[r²SCAN] AlPd2O6 [No. 65]: magnetic moment per atom = 0.10 Bohr magnetons per atom